formula; space group; functional; result
Rh3Zn7; C2/m; r2SCAN meta-GGA; "44 component of the elastic stiffness tensor in Voigt notation 84.6 GPa; 55 component of the elastic stiffness tensor in Voigt notation 39.5 GPa; 66 component of the elastic stiffness tensor in Voigt notation 89.2 GPa; 15 component of the elastic stiffness tensor in Voigt notation 14.7 GPa; 25 component of the elastic stiffness tensor in Voigt notation -7.9 GPa; 35 component of the elastic stiffness tensor in Voigt notation -21.7 GPa"
Co4RhS8; C2/m; r2SCAN meta-GGA; 46 component of the elastic stiffness tensor in Voigt notation -1.3 GPa
monoclinic C6H6BFO2; P21/c, monoclinic; r²SCAN+rVV10; "11 component of the elastic stiffness tensor in Voigt notation 29.8 GPa; 12 component of the elastic stiffness tensor in Voigt notation 10.1 GPa; 13 component of the elastic stiffness tensor in Voigt notation 18.3 GPa; 22 component of the elastic stiffness tensor in Voigt notation 36.1 GPa; 23 component of the elastic stiffness tensor in Voigt notation 6.8 GPa; 33 component of the elastic stiffness tensor in Voigt notation 24.5 GPa"
trigonal HfCrAs2 (hafnium chromium arsenide); P-3m1, trigonal; r2SCAN meta-GGA; "11 component of the elastic stiffness tensor in Voigt notation 175 GPa; 12 component of the elastic stiffness tensor in Voigt notation 62.1 GPa; 13 component of the elastic stiffness tensor in Voigt notation 72.8 GPa; 33 component of the elastic stiffness tensor in Voigt notation 189 GPa; 44 component of the elastic stiffness tensor in Voigt notation 102 GPa; 14 component of the elastic stiffness tensor in Voigt notation -2.6 GPa"
SrGa2Sb2O7; R32; r2SCAN meta-GGA; "11 component of the elastic stiffness tensor in Voigt notation 109 GPa; 12 component of the elastic stiffness tensor in Voigt notation 71.1 GPa; 13 component of the elastic stiffness tensor in Voigt notation 24.8 GPa; 33 component of the elastic stiffness tensor in Voigt notation 81.9 GPa; 44 component of the elastic stiffness tensor in Voigt notation 12.7 GPa; 14 component of the elastic stiffness tensor in Voigt notation 8.1 GPa"
orthorhombic B6 C3 Nb7; Cmmm, orthorhombic; r2SCAN meta-GGA; "44 component of the elastic stiffness tensor in Voigt notation 203 GPa; 55 component of the elastic stiffness tensor in Voigt notation 272 GPa; 66 component of the elastic stiffness tensor in Voigt notation 191 GPa"
NiP2O7; P21; r²SCAN+U; "44 component of the elastic stiffness tensor in Voigt notation 82.0 GPa; 55 component of the elastic stiffness tensor in Voigt notation 48.5 GPa; 66 component of the elastic stiffness tensor in Voigt notation 76.9 GPa; 15 component of the elastic stiffness tensor in Voigt notation -19.3 GPa; 25 component of the elastic stiffness tensor in Voigt notation -29.0 GPa; 35 component of the elastic stiffness tensor in Voigt notation -12.3 GPa"
monoclinic Ba3PbO4 (barium lead oxide); C2/m, monoclinic; r2SCAN meta-GGA; "11 component of the elastic stiffness tensor in Voigt notation 95.3 GPa; 12 component of the elastic stiffness tensor in Voigt notation 48.9 GPa; 13 component of the elastic stiffness tensor in Voigt notation 35.8 GPa; 22 component of the elastic stiffness tensor in Voigt notation 111 GPa; 23 component of the elastic stiffness tensor in Voigt notation 43.6 GPa; 33 component of the elastic stiffness tensor in Voigt notation 77.2 GPa"